Relaxed structures from a DFT study of the reaction O-AlCl2* + N2H4 → O-AlCl(NHNH2)* + HCl (co-reactant's ligand exchange; following O-H* + AlCl3 → O-AlCl2* + HCl; the grafted Al is bonded to one O and one OH of the surface) on α-cristobalite SiO2(101) with 4.9 single silanols per nm²

They can include metastable forms, forms that only their symmetry keeps from distorting, and reference structures, such as a clean host or a free molecule. Many lattices were held, and may come from another functional. Learned potentials proposed many of the starting structures, and made any amorphous part.

A slab (1 Al, 2 Cl, 19 H, 2 N, 64 O and 32 Si atoms), relaxed in r2SCAN+rVV10 with the first 40 atoms held:
120
Lattice="12.8567 0 0 -2.0524 12.6918 0 0 0 25" pbc="T T F"
H 7.08 2.814 6
H 3.353 5.987 6
H -0.375 9.16 6
H 8.755 12.333 6
H 1.73 0.184 6.474
H 10.859 3.357 6.474
H 7.132 6.53 6.474
H 3.405 9.703 6.474
O 5.86 1.102 7.332
O 2.133 4.275 7.332
O 11.262 7.448 7.332
O 7.535 10.621 7.332
Si 6.589 2.542 7.355
Si 2.862 5.715 7.355
Si -0.866 8.888 7.355
Si 8.264 12.061 7.355
Si 2.254 0.294 7.843
O 9.266 0.518 7.774
Si 11.383 3.467 7.843
O 5.539 3.691 7.774
Si 7.656 6.64 7.843
O 1.812 6.864 7.774
Si 3.929 9.813 7.843
O 10.942 10.037 7.774
O 0 2.816 7.898
O 9.129 5.989 7.898
O 5.402 9.162 7.898
O 1.675 12.335 7.898
Si 5.232 0.017 8.345
O 2.383 1.84 8.29
Si 1.505 3.19 8.345
O 11.512 5.013 8.29
Si 10.634 6.363 8.345
O 7.785 8.186 8.29
Si 6.907 9.536 8.345
O 4.058 11.358 8.29
O 7.806 2.577 8.414
O 4.078 5.75 8.414
O 0.351 8.923 8.414
O 9.48 12.096 8.414
Si 9.11 1.722 8.847
Si 1.646 8.066 8.846
Si 10.777 11.239 8.847
O 10.409 2.679 8.865
Si 5.377 4.891 8.854
O 6.68 5.847 8.866
O 2.955 9.015 8.87
O -0.772 12.188 8.866
O 1.55 3.857 9.807
O 10.656 7.015 9.822
O 6.952 10.139 9.841
O 5.25 0.61 9.857
O 8.948 1.141 10.345
O 1.405 7.493 10.339
O 10.539 10.668 10.335
O 5.183 4.309 10.35
O 0.163 2.123 11.192
Si 0.906 3.56 11.249
O 9.23 5.345 11.241
Si 4.633 0.347 11.329
Si 10.016 6.761 11.278
O 5.518 8.494 11.311
Si 6.319 9.9 11.303
O 1.808 11.617 11.315
O -0.146 4.731 11.605
O 5.32 11.134 11.608
O 3.626 1.551 11.71
O 9.003 7.961 11.652
Si 11.095 10.848 11.843
Si 9.476 1.37 11.859
Si 5.695 4.502 11.877
Si 1.931 7.635 11.855
O 3.408 7.004 11.996
O -0.309 10.158 11.957
O 10.945 0.748 12.095
O 7.172 3.883 12.069
O 9.582 2.935 12.232
O -1.583 12.407 12.238
Si 12.5 1.097 12.342
O 5.799 6.063 12.276
O 2.047 9.177 12.348
O 2.082 3.595 12.351
Si 8.706 4.288 12.357
O 11.2 6.751 12.381
Si 4.928 7.421 12.373
O 7.472 9.921 12.436
Si 1.191 10.568 12.39
O 5.806 0.341 12.456
O 8.434 0.593 12.819
Si 3.382 2.738 12.79
O 4.675 3.708 12.85
Si -0.367 5.854 12.751
O 0.928 6.832 12.846
Si 8.821 9.09 12.807
O 10.064 10.118 12.844
Si 5.136 12.261 12.753
O -0.134 1.805 13.795
O 8.842 4.943 13.837
O 5.044 8.081 13.848
O 1.275 11.184 13.858
H 0.766 1.765 14.153
O 2.949 2.162 14.241
H 9.738 5.047 14.188
O -0.704 5.135 14.171
O 5.018 11.537 14.222
H -0.421 4.218 14.275
O 8.713 8.437 14.282
H 8.205 7.625 14.372
H 4.309 7.927 14.481
H 2.15 8.539 14.519
H 5.87 11.224 14.548
H 3.553 1.627 14.78
H 3.822 10.192 14.916
N 2.767 8.503 15.333
Al 1.596 11.152 15.528
N 3.112 9.902 15.609
H 2.167 8.209 16.102
Cl 4.445 0.269 16.312
H 3.607 9.908 16.5
Cl 0.164 10.194 16.744

A slab (1 Al, 2 Cl, 19 H, 2 N, 64 O and 32 Si atoms), relaxed in r2SCAN+rVV10 with the first 40 atoms held:
120
Lattice="12.8567 0 0 -2.0524 12.6918 0 0 0 25" pbc="T T F"
H 7.08 2.814 6
H 3.353 5.987 6
H -0.375 9.16 6
H 8.755 12.333 6
H 1.73 0.184 6.474
H 10.859 3.357 6.474
H 7.132 6.53 6.474
H 3.405 9.703 6.474
O 5.86 1.102 7.332
O 2.133 4.275 7.332
O 11.262 7.448 7.332
O 7.535 10.621 7.332
Si 6.589 2.542 7.355
Si 2.862 5.715 7.355
Si -0.866 8.888 7.355
Si 8.264 12.061 7.355
Si 2.254 0.294 7.843
O 9.266 0.518 7.774
Si 11.383 3.467 7.843
O 5.539 3.691 7.774
Si 7.656 6.64 7.843
O 1.812 6.864 7.774
Si 3.929 9.813 7.843
O 10.942 10.037 7.774
O 0 2.816 7.898
O 9.129 5.989 7.898
O 5.402 9.162 7.898
O 1.675 12.335 7.898
Si 5.232 0.017 8.345
O 2.383 1.84 8.29
Si 1.505 3.19 8.345
O 11.512 5.013 8.29
Si 10.634 6.363 8.345
O 7.785 8.186 8.29
Si 6.907 9.536 8.345
O 4.058 11.358 8.29
O 7.806 2.577 8.414
O 4.078 5.75 8.414
O 0.351 8.923 8.414
O 9.48 12.096 8.414
Si 1.643 8.062 8.843
Si 9.106 1.719 8.858
O 10.409 2.672 8.869
Si 5.378 4.898 8.865
O 6.686 5.845 8.864
O 2.952 9.014 8.87
Si 10.784 11.238 8.856
O -0.774 12.199 8.863
O 5.229 0.647 9.837
O 1.533 3.835 9.819
O 10.641 7.002 9.826
O 7.002 10.16 9.824
O 1.371 7.444 10.308
O 8.902 1.153 10.365
O 5.182 4.41 10.398
O 10.626 10.664 10.356
O 0.054 2.175 11.217
O 5.509 8.465 11.18
Si 6.316 9.864 11.242
Si 4.551 0.411 11.282
Si 0.847 3.588 11.253
O 9.234 5.316 11.265
Si 9.989 6.755 11.278
O 1.695 11.701 11.267
O 5.267 11.08 11.5
O -0.172 4.797 11.576
O 8.96 7.95 11.626
O 3.6 1.644 11.677
Si 1.89 7.65 11.82
Si 9.38 1.344 11.905
Si 5.633 4.616 11.948
Si 11.074 10.888 11.901
O 3.368 7.024 11.97
O 10.86 0.765 12.143
O 7.106 4.005 12.171
O 2.033 9.217 12.171
O -0.322 10.267 12.2
O 9.423 2.894 12.334
Si 4.856 7.533 12.343
O -1.664 12.461 12.255
O 5.753 0.358 12.389
Si 12.413 1.143 12.373
O 1.998 3.608 12.384
Si 8.663 4.32 12.419
O 5.719 6.165 12.426
O 11.164 6.791 12.389
O 7.405 9.887 12.429
Si 1.241 10.614 12.398
Si 5.036 12.194 12.624
Si -0.397 5.897 12.746
O 8.348 0.471 12.832
Si 3.327 2.79 12.802
O 0.889 6.887 12.841
Si 8.773 9.07 12.795
O 9.986 10.136 12.818
O 4.592 3.793 12.872
O 4.863 8.463 13.683
O -0.218 1.853 13.822
O 1.675 11.164 13.838
O 8.882 5.022 13.87
H 4.914 10.293 13.886
O 4.641 11.251 13.988
O -0.744 5.154 14.149
H 0.657 1.742 14.222
O 2.94 2.15 14.235
H 9.788 5.045 14.211
O 8.651 8.39 14.249
H -0.413 4.256 14.278
H 8.478 7.444 14.303
H 4.112 8.336 14.375
H 3.592 1.666 14.765
H 2.008 8.691 14.892
Al 2.992 11.378 14.902
N 2.884 8.596 15.409
Cl 5.178 0.526 15.919
N 3.084 9.9 16.046
H 2.636 7.957 16.168
H 3.93 9.823 16.606
H 2.072 9.914 16.877
Cl 0.798 9.58 17.645

A slab (1 Al, 2 Cl, 19 H, 2 N, 64 O and 32 Si atoms), relaxed in r2SCAN+rVV10 with the first 40 atoms held:
120
Lattice="12.8567 0 0 -2.0524 12.6918 0 0 0 25" pbc="T T F"
H 7.08 2.814 6
H 3.353 5.987 6
H -0.375 9.16 6
H 8.755 12.333 6
H 1.73 0.184 6.474
H 10.859 3.357 6.474
H 7.132 6.53 6.474
H 3.405 9.703 6.474
O 5.86 1.102 7.332
O 2.133 4.275 7.332
O 11.262 7.448 7.332
O 7.535 10.621 7.332
Si 6.589 2.542 7.355
Si 2.862 5.715 7.355
Si -0.866 8.888 7.355
Si 8.264 12.061 7.355
Si 2.254 0.294 7.843
O 9.266 0.518 7.774
Si 11.383 3.467 7.843
O 5.539 3.691 7.774
Si 7.656 6.64 7.843
O 1.812 6.864 7.774
Si 3.929 9.813 7.843
O 10.942 10.037 7.774
O 0 2.816 7.898
O 9.129 5.989 7.898
O 5.402 9.162 7.898
O 1.675 12.335 7.898
Si 5.232 0.017 8.345
O 2.383 1.84 8.29
Si 1.505 3.19 8.345
O 11.512 5.013 8.29
Si 10.634 6.363 8.345
O 7.785 8.186 8.29
Si 6.907 9.536 8.345
O 4.058 11.358 8.29
O 7.806 2.577 8.414
O 4.078 5.75 8.414
O 0.351 8.923 8.414
O 9.48 12.096 8.414
Si 9.11 1.722 8.849
O 10.409 2.679 8.864
Si 5.379 4.89 8.851
O 6.678 5.85 8.866
Si 1.652 8.067 8.853
O 2.956 9.021 8.868
Si 10.774 11.237 8.851
O -0.773 12.186 8.868
O 5.241 0.635 9.84
O 1.543 3.84 9.818
O 10.681 7.017 9.816
O 6.901 10.17 9.832
O 8.948 1.148 10.349
O 5.197 4.289 10.34
O 10.512 10.666 10.337
O 1.471 7.493 10.356
O 0.164 2.112 11.225
O 9.209 5.347 11.193
Si 4.615 0.392 11.31
Si 0.898 3.556 11.263
Si 10.007 6.755 11.252
O 5.488 8.532 11.322
Si 6.287 9.943 11.303
O 1.803 11.654 11.311
O -0.156 4.734 11.604
O 8.989 7.955 11.596
O 3.592 1.59 11.671
O 5.288 11.153 11.684
Si 11.07 10.822 11.849
Si 9.466 1.389 11.866
Si 5.701 4.5 11.866
Si 1.937 7.67 11.894
O -0.318 10.165 11.922
O 10.926 0.755 12.114
O 7.178 3.896 12.101
O 9.596 2.958 12.225
O 5.812 6.072 12.213
O 3.417 7.073 12.151
Si 8.718 4.307 12.34
O 2.035 9.222 12.346
O -1.63 12.376 12.266
O 5.804 0.448 12.41
Si 12.483 1.085 12.369
O 2.064 3.611 12.38
O 11.166 6.743 12.382
Si 4.97 7.433 12.396
O 7.48 9.963 12.39
Si 1.169 10.606 12.379
Si -0.382 5.864 12.744
O 8.403 0.652 12.83
Si 3.375 2.751 12.786
O 4.667 3.727 12.839
O 0.9 6.852 12.833
Si 8.773 9.068 12.756
O 10.066 10.034 12.847
Si 5.1 12.326 12.78
O -0.141 1.781 13.824
O 8.928 5.005 13.8
O 1.214 11.238 13.84
O 5.161 8.006 13.913
H 0.759 1.727 14.181
O 2.99 2.141 14.237
H 9.827 4.95 14.158
O -0.738 5.15 14.164
H 6.079 8.172 14.181
O 8.39 8.333 14.157
O 4.939 11.615 14.237
H -0.375 4.27 14.32
H 8.741 7.446 14.304
H 2.78 8.956 14.567
H 3.604 1.569 14.722
H 3.907 10.11 14.8
H 4.643 12.186 14.962
N 3.099 9.654 15.245
Al 1.712 11.009 15.458
Cl 4.713 0.103 16.189
H 4.137 8.242 16.202
N 3.58 9.052 16.466
Cl 0.331 10.146 16.791
H 2.761 8.726 16.974

A slab (1 Al, 2 Cl, 19 H, 2 N, 64 O and 32 Si atoms), relaxed in r2SCAN+rVV10 with the first 40 atoms held:
120
Lattice="12.8567 0 0 -2.0524 12.6918 0 0 0 25" pbc="T T F"
H 7.08 2.814 6
H 3.353 5.987 6
H -0.375 9.16 6
H 8.755 12.333 6
H 1.73 0.184 6.474
H 10.859 3.357 6.474
H 7.132 6.53 6.474
H 3.405 9.703 6.474
O 5.86 1.102 7.332
O 2.133 4.275 7.332
O 11.262 7.448 7.332
O 7.535 10.621 7.332
Si 6.589 2.542 7.355
Si 2.862 5.715 7.355
Si -0.866 8.888 7.355
Si 8.264 12.061 7.355
Si 2.254 0.294 7.843
O 9.266 0.518 7.774
Si 11.383 3.467 7.843
O 5.539 3.691 7.774
Si 7.656 6.64 7.843
O 1.812 6.864 7.774
Si 3.929 9.813 7.843
O 10.942 10.037 7.774
O 0 2.816 7.898
O 9.129 5.989 7.898
O 5.402 9.162 7.898
O 1.675 12.335 7.898
Si 5.232 0.017 8.345
O 2.383 1.84 8.29
Si 1.505 3.19 8.345
O 11.512 5.013 8.29
Si 10.634 6.363 8.345
O 7.785 8.186 8.29
Si 6.907 9.536 8.345
O 4.058 11.358 8.29
O 7.806 2.577 8.414
O 4.078 5.75 8.414
O 0.351 8.923 8.414
O 9.48 12.096 8.414
Si 1.649 8.067 8.848
Si 9.108 1.72 8.852
O 10.409 2.677 8.864
Si 5.379 4.892 8.854
O 6.68 5.849 8.865
O 2.956 9.017 8.869
Si 10.776 11.237 8.852
O -0.773 12.188 8.868
O 5.24 0.633 9.84
O 1.544 3.835 9.821
O 10.681 7.013 9.818
O 6.92 10.172 9.829
O 1.433 7.488 10.344
O 10.534 10.66 10.339
O 8.938 1.149 10.352
O 5.197 4.32 10.355
O 0.161 2.105 11.228
O 9.248 5.314 11.202
Si 4.622 0.381 11.311
Si 0.902 3.545 11.267
Si 10.021 6.736 11.257
O 5.507 8.496 11.265
Si 6.292 9.915 11.29
O 1.803 11.646 11.307
O -0.145 4.727 11.616
O 8.989 7.922 11.611
O 3.602 1.58 11.679
O 5.278 11.111 11.668
Si 9.453 1.359 11.875
Si 5.7 4.516 11.884
Si 1.936 7.66 11.867
Si 11.079 10.815 11.856
O -0.307 10.162 11.96
O 10.923 0.738 12.102
O 7.179 3.913 12.105
O 3.413 7.04 12.064
O 9.57 2.922 12.266
O 5.805 6.081 12.279
O 2.056 9.205 12.327
O -1.628 12.37 12.274
O 5.813 0.423 12.407
Si 12.476 1.075 12.367
O 2.067 3.593 12.385
Si 8.724 4.293 12.354
O 11.185 6.743 12.382
Si 4.945 7.442 12.362
O 7.472 9.924 12.392
Si 1.196 10.589 12.382
Si -0.367 5.862 12.75
O 8.407 0.586 12.831
Si 3.384 2.743 12.791
O 4.671 3.721 12.844
O 0.918 6.851 12.841
Si 8.777 9.045 12.762
O 10.062 10.025 12.838
Si 5.091 12.27 12.779
O -0.161 1.774 13.823
O 8.934 5.007 13.807
O 5.035 8.113 13.848
O 1.288 11.208 13.845
H 0.731 1.706 14.194
O 3.007 2.133 14.246
H 9.83 4.95 14.17
O -0.717 5.161 14.178
H 5.926 8.285 14.184
O 8.432 8.323 14.177
O 4.901 11.538 14.22
H -0.357 4.28 14.336
H 8.711 7.405 14.285
H 3.65 1.608 14.743
H 2.172 7.977 14.77
H 3.665 9.55 14.799
H 4.584 12.112 14.933
Al 1.735 11.078 15.478
N 3.019 9.596 15.598
N 2.414 8.261 15.718
Cl 4.833 0.138 16.174
H 1.526 8.409 16.197
H 3.641 9.68 16.403
Cl 0.204 10.501 16.813

A slab (1 Al, 2 Cl, 19 H, 2 N, 64 O and 32 Si atoms), relaxed in r2SCAN+rVV10 with the first 40 atoms held:
120
Lattice="12.8567 0 0 -2.0524 12.6918 0 0 0 25" pbc="T T F"
H 7.08 2.814 6
H 3.353 5.987 6
H -0.375 9.16 6
H 8.755 12.333 6
H 1.73 0.184 6.474
H 10.859 3.357 6.474
H 7.132 6.53 6.474
H 3.405 9.703 6.474
O 5.86 1.102 7.332
O 2.133 4.275 7.332
O 11.262 7.448 7.332
O 7.535 10.621 7.332
Si 6.589 2.542 7.355
Si 2.862 5.715 7.355
Si -0.866 8.888 7.355
Si 8.264 12.061 7.355
Si 2.254 0.294 7.843
O 9.266 0.518 7.774
Si 11.383 3.467 7.843
O 5.539 3.691 7.774
Si 7.656 6.64 7.843
O 1.812 6.864 7.774
Si 3.929 9.813 7.843
O 10.942 10.037 7.774
O 0 2.816 7.898
O 9.129 5.989 7.898
O 5.402 9.162 7.898
O 1.675 12.335 7.898
Si 5.232 0.017 8.345
O 2.383 1.84 8.29
Si 1.505 3.19 8.345
O 11.512 5.013 8.29
Si 10.634 6.363 8.345
O 7.785 8.186 8.29
Si 6.907 9.536 8.345
O 4.058 11.358 8.29
O 7.806 2.577 8.414
O 4.078 5.75 8.414
O 0.351 8.923 8.414
O 9.48 12.096 8.414
Si 1.645 8.063 8.845
Si 9.104 1.717 8.861
O 10.408 2.671 8.867
Si 5.378 4.896 8.856
O 6.683 5.848 8.865
O 2.954 9.014 8.869
Si 10.785 11.239 8.854
O -0.775 12.201 8.863
O 5.227 0.677 9.818
O 1.533 3.829 9.824
O 10.645 6.999 9.826
O 6.964 10.17 9.826
O 1.393 7.451 10.316
O 8.905 1.149 10.368
O 5.18 4.371 10.372
O 10.639 10.661 10.356
O 0.034 2.169 11.209
O 5.504 8.484 11.203
O 1.732 11.696 11.229
Si 4.556 0.425 11.262
Si 0.835 3.578 11.25
O 9.225 5.316 11.258
Si 9.988 6.75 11.275
Si 6.306 9.891 11.266
O 3.562 1.636 11.643
O -0.177 4.792 11.575
O 8.965 7.951 11.621
O 5.263 11.092 11.578
Si 1.903 7.664 11.833
Si 9.369 1.337 11.913
Si 5.641 4.574 11.914
Si -1.754 10.887 11.896
O 3.377 7.02 11.996
O 7.111 3.959 12.144
O 10.849 0.746 12.157
O 2.061 9.228 12.175
O -0.287 10.29 12.206
O 9.448 2.895 12.322
Si 4.883 7.495 12.326
O -1.663 12.461 12.257
O 5.759 0.428 12.351
Si 12.398 1.135 12.366
O 1.972 3.58 12.399
Si 8.661 4.305 12.403
O 5.744 6.128 12.363
O 11.159 6.783 12.39
O 7.437 9.902 12.417
Si 1.288 10.637 12.389
Si -0.392 5.9 12.74
Si 4.996 12.23 12.685
Si 3.322 2.773 12.779
O 4.585 3.779 12.843
O 0.887 6.893 12.83
Si 8.792 9.076 12.785
O 10.027 10.12 12.822
O 8.333 0.496 12.853
O 4.998 8.375 13.695
O -0.221 1.844 13.819
O 1.693 11.241 13.807
O 8.856 5.01 13.857
H 0.689 1.82 14.148
H 4.893 10.46 14.09
O 4.551 11.377 14.062
O 2.992 2.125 14.23
H 9.761 5.05 14.198
O -0.726 5.161 14.151
O 8.687 8.396 14.245
H -0.418 4.252 14.26
H 8.422 7.471 14.293
H 4.499 8.159 14.493
H 3.746 1.769 14.737
Al 2.803 11.46 15.125
H -0.024 10.37 15.46
Cl 5.418 0.799 15.726
H 0.662 12.425 16.13
Cl 3.474 9.665 16.182
N 0.264 10.49 16.431
N 1.213 11.607 16.388
H 0.849 9.675 16.619
H 1.486 11.78 17.354

A slab (1 Al, 2 Cl, 19 H, 2 N, 64 O and 32 Si atoms), relaxed in r2SCAN+rVV10 with the first 40 atoms held:
120
Lattice="12.8567 0 0 -2.0524 12.6918 0 0 0 25" pbc="T T F"
H 7.08 2.814 6
H 3.353 5.987 6
H -0.375 9.16 6
H 8.755 12.333 6
H 1.73 0.184 6.474
H 10.859 3.357 6.474
H 7.132 6.53 6.474
H 3.405 9.703 6.474
O 5.86 1.102 7.332
O 2.133 4.275 7.332
O 11.262 7.448 7.332
O 7.535 10.621 7.332
Si 6.589 2.542 7.355
Si 2.862 5.715 7.355
Si -0.866 8.888 7.355
Si 8.264 12.061 7.355
Si 2.254 0.294 7.843
O 9.266 0.518 7.774
Si 11.383 3.467 7.843
O 5.539 3.691 7.774
Si 7.656 6.64 7.843
O 1.812 6.864 7.774
Si 3.929 9.813 7.843
O 10.942 10.037 7.774
O 0 2.816 7.898
O 9.129 5.989 7.898
O 5.402 9.162 7.898
O 1.675 12.335 7.898
Si 5.232 0.017 8.345
O 2.383 1.84 8.29
Si 1.505 3.19 8.345
O 11.512 5.013 8.29
Si 10.634 6.363 8.345
O 7.785 8.186 8.29
Si 6.907 9.536 8.345
O 4.058 11.358 8.29
O 7.806 2.577 8.414
O 4.078 5.75 8.414
O 0.351 8.923 8.414
O 9.48 12.096 8.414
Si 1.646 8.062 8.844
Si 9.106 1.717 8.86
O 10.408 2.673 8.868
Si 5.377 4.894 8.857
O 6.682 5.847 8.866
O 2.953 9.016 8.869
Si 10.785 11.24 8.851
O -0.774 12.2 8.864
O 5.234 0.692 9.812
O 1.523 3.84 9.816
O 10.637 6.998 9.83
O 6.952 10.167 9.831
O 1.406 7.443 10.314
O 8.925 1.138 10.366
O 5.177 4.35 10.367
O 10.633 10.664 10.352
O 0.064 2.173 11.234
O 5.534 8.463 11.229
O 1.766 11.684 11.193
Si 4.569 0.425 11.256
Si 0.849 3.591 11.253
O 9.236 5.32 11.283
Si 9.997 6.752 11.289
Si 6.313 9.884 11.28
O -0.172 4.795 11.587
O 8.977 7.953 11.648
O 5.262 11.073 11.615
O 3.555 1.612 11.656
Si 1.929 7.652 11.827
Si 9.4 1.328 11.908
Si 5.657 4.533 11.906
Si -1.73 10.884 11.88
O 3.399 7.005 11.998
O 7.13 3.916 12.113
O 10.881 0.739 12.159
O 2.095 9.219 12.16
O -0.26 10.278 12.157
O 5.772 0.435 12.345
O 9.481 2.888 12.308
O 5.766 6.088 12.348
Si 4.911 7.458 12.337
Si 1.314 10.623 12.345
O -1.626 12.454 12.258
Si 12.432 1.13 12.382
O 2.013 3.624 12.368
Si 8.67 4.283 12.404
O 11.177 6.793 12.394
O 7.458 9.914 12.418
Si -0.376 5.91 12.748
Si 5.008 12.24 12.696
O 8.358 0.493 12.846
Si 3.321 2.767 12.78
O 4.616 3.733 12.85
O 0.909 6.897 12.83
Si 8.816 9.097 12.794
O 10.063 10.125 12.826
O 5.051 8.29 13.731
O -0.183 1.805 13.846
O 1.703 11.245 13.76
O 8.825 4.954 13.876
O 4.554 11.456 14.106
H 0.731 1.793 14.177
O 2.897 2.144 14.211
H 9.725 5.05 14.216
O -0.707 5.19 14.168
H 4.978 10.591 14.249
H -0.359 4.302 14.312
O 8.734 8.464 14.279
H 8.233 7.65 14.391
H 4.475 8.127 14.488
H 3.552 1.7 14.779
H -0.052 11.978 14.83
Al 2.733 11.437 15.138
Cl 5.208 0.744 15.847
N -0.086 12.058 15.844
Cl 3.508 9.679 16.179
H -0.95 11.622 16.158
N 1.037 11.287 16.325
H 0.824 10.29 16.39
H 1.248 11.612 17.266

A slab (1 Al, 1 Cl, 18 H, 2 N, 64 O and 32 Si atoms), relaxed in r2SCAN+rVV10 with the first 40 atoms held:
118
Lattice="12.8567 0 0 -2.0524 12.6918 0 0 0 25" pbc="T T F"
H 7.08 2.814 6
H 3.353 5.987 6
H -0.375 9.16 6
H 8.755 12.333 6
H 1.73 0.184 6.474
H 10.859 3.357 6.474
H 7.132 6.53 6.474
H 3.405 9.703 6.474
O 5.86 1.102 7.332
O 2.133 4.275 7.332
O 11.262 7.448 7.332
O 7.535 10.621 7.332
Si 6.589 2.542 7.355
Si 2.862 5.715 7.355
Si -0.866 8.888 7.355
Si 8.264 12.061 7.355
Si 2.254 0.294 7.843
O 9.266 0.518 7.774
Si 11.383 3.467 7.843
O 5.539 3.691 7.774
Si 7.656 6.64 7.843
O 1.812 6.864 7.774
Si 3.929 9.813 7.843
O 10.942 10.037 7.774
O 0 2.816 7.898
O 9.129 5.989 7.898
O 5.402 9.162 7.898
O 1.675 12.335 7.898
Si 5.232 0.017 8.345
O 2.383 1.84 8.29
Si 1.505 3.19 8.345
O 11.512 5.013 8.29
Si 10.634 6.363 8.345
O 7.785 8.186 8.29
Si 6.907 9.536 8.345
O 4.058 11.358 8.29
O 7.806 2.577 8.414
O 4.078 5.75 8.414
O 0.351 8.923 8.414
O 9.48 12.096 8.414
Si 1.644 8.062 8.846
Si 9.107 1.72 8.855
O 10.409 2.674 8.868
Si 5.378 4.896 8.861
O 6.682 5.848 8.864
O 2.954 9.014 8.869
Si 10.784 11.237 8.854
O -0.775 12.198 8.863
O 5.243 0.667 9.823
O 1.534 3.835 9.82
O 10.645 7.009 9.822
O 6.949 10.155 9.835
O 1.39 7.45 10.316
O 10.614 10.654 10.349
O 8.925 1.153 10.365
O 5.187 4.376 10.381
O 0.06 2.177 11.222
O 9.194 5.344 11.236
O 1.733 11.685 11.22
Si 4.536 0.421 11.25
Si 0.856 3.589 11.259
Si 9.98 6.765 11.266
O 5.494 8.487 11.258
Si 6.305 9.886 11.282
O 3.551 1.636 11.612
O -0.168 4.796 11.58
O 8.962 7.97 11.614
O 5.269 11.102 11.592
Si 1.894 7.665 11.836
Si 9.409 1.375 11.897
Si 5.633 4.56 11.931
Si 11.094 10.878 11.884
O 3.364 7.013 12.002
O 10.874 0.776 12.173
O 7.114 3.962 12.166
O 2.061 9.229 12.171
O -0.299 10.261 12.153
O -1.652 12.452 12.229
O 9.472 2.933 12.296
O 5.74 0.43 12.361
Si 12.438 1.137 12.378
O 2.003 3.606 12.395
Si 8.665 4.331 12.393
O 5.718 6.113 12.398
O 11.143 6.776 12.387
Si 4.862 7.483 12.364
O 7.433 9.92 12.432
Si 1.262 10.624 12.377
Si 5.024 12.284 12.641
Si -0.401 5.904 12.742
O 8.344 0.555 12.834
Si 3.313 2.738 12.797
O 0.872 6.901 12.831
Si 8.789 9.082 12.79
O 10.019 10.128 12.824
O 4.606 3.723 12.853
O 4.944 8.353 13.747
O -0.157 1.817 13.834
O 8.886 5.032 13.845
O 1.645 11.245 13.792
O 4.607 11.508 14.092
H 0.755 1.761 14.165
O 2.984 2.045 14.203
H 9.795 5.046 14.18
O -0.755 5.169 14.15
O 8.651 8.39 14.239
H 4.993 10.618 14.221
H -0.371 4.299 14.313
H 8.519 7.436 14.279
H 4.484 8.056 14.539
H 5.934 2.029 14.577
H 3.672 1.464 14.7
Al 2.881 11.599 14.925
N 4.833 0.637 15.537
H 6.841 1.042 15.518
N 5.962 1.552 15.474
Cl 3.184 10.007 16.305
H 4.445 0.751 16.469

A slab (1 Al, 1 Cl, 18 H, 2 N, 64 O and 32 Si atoms), relaxed in r2SCAN+rVV10 with the first 40 atoms held:
118
Lattice="12.8567 0 0 -2.0524 12.6918 0 0 0 25" pbc="T T F"
H 7.08 2.814 6
H 3.353 5.987 6
H -0.375 9.16 6
H 8.755 12.333 6
H 1.73 0.184 6.474
H 10.859 3.357 6.474
H 7.132 6.53 6.474
H 3.405 9.703 6.474
O 5.86 1.102 7.332
O 2.133 4.275 7.332
O 11.262 7.448 7.332
O 7.535 10.621 7.332
Si 6.589 2.542 7.355
Si 2.862 5.715 7.355
Si -0.866 8.888 7.355
Si 8.264 12.061 7.355
Si 2.254 0.294 7.843
O 9.266 0.518 7.774
Si 11.383 3.467 7.843
O 5.539 3.691 7.774
Si 7.656 6.64 7.843
O 1.812 6.864 7.774
Si 3.929 9.813 7.843
O 10.942 10.037 7.774
O 0 2.816 7.898
O 9.129 5.989 7.898
O 5.402 9.162 7.898
O 1.675 12.335 7.898
Si 5.232 0.017 8.345
O 2.383 1.84 8.29
Si 1.505 3.19 8.345
O 11.512 5.013 8.29
Si 10.634 6.363 8.345
O 7.785 8.186 8.29
Si 6.907 9.536 8.345
O 4.058 11.358 8.29
O 7.806 2.577 8.414
O 4.078 5.75 8.414
O 0.351 8.923 8.414
O 9.48 12.096 8.414
Si 9.107 1.719 8.855
O 10.408 2.675 8.867
Si 5.378 4.895 8.857
O 6.681 5.85 8.864
Si 1.65 8.064 8.851
O 2.954 9.021 8.866
Si 10.782 11.236 8.856
O -0.776 12.197 8.864
O 5.229 0.67 9.821
O 1.514 3.838 9.819
O 10.646 7.007 9.823
O 6.931 10.191 9.82
O 1.45 7.461 10.334
O 8.925 1.146 10.363
O 5.196 4.345 10.366
O 10.604 10.648 10.351
Si 4.503 0.461 11.246
O 0.036 2.203 11.25
O 9.171 5.359 11.242
O 5.453 8.518 11.202
Si 6.252 9.922 11.249
O 1.671 11.74 11.233
Si 0.831 3.617 11.261
Si 9.963 6.776 11.261
O 3.539 1.698 11.587
O -0.185 4.836 11.571
O 8.945 7.99 11.583
O 5.216 11.13 11.581
Si 9.395 1.376 11.899
Si 5.64 4.561 11.911
Si 1.913 7.717 11.866
Si 11.067 10.878 11.892
O 3.386 7.109 12.127
O 10.856 0.778 12.197
O 7.111 3.953 12.185
O 2.045 9.292 12.168
O -0.327 10.272 12.183
O -1.686 12.452 12.224
O 9.47 2.937 12.279
O 5.761 6.129 12.298
O 5.706 0.464 12.359
Si 12.42 1.147 12.396
O 1.984 3.658 12.39
Si 8.662 4.332 12.397
O 11.115 6.804 12.395
Si 4.924 7.506 12.367
O 7.392 9.965 12.393
Si 1.228 10.672 12.394
Si 4.982 12.307 12.64
Si -0.41 5.946 12.734
Si 8.725 9.104 12.743
O 8.315 0.564 12.829
Si 3.294 2.787 12.787
O 4.589 3.772 12.847
O 0.855 6.95 12.822
O 9.987 10.109 12.826
O 5.144 8.277 13.792
O 1.611 11.299 13.807
O -0.157 1.803 13.856
O 8.92 5.019 13.851
O -0.766 5.218 14.146
O 4.553 11.54 14.093
H 0.765 1.771 14.163
O 2.959 2.083 14.182
H 9.833 4.979 14.176
H 6.009 8.153 14.209
O 8.372 8.382 14.157
H 8.766 7.521 14.339
H 4.924 10.651 14.251
H -0.307 4.398 14.364
H 5.899 2.123 14.471
H 3.67 1.526 14.699
Al 2.83 11.691 14.948
H 6.832 1.138 15.39
N 5.958 1.657 15.373
N 4.822 0.757 15.496
H 4.483 0.883 16.446
Cl 3.094 10.221 16.441
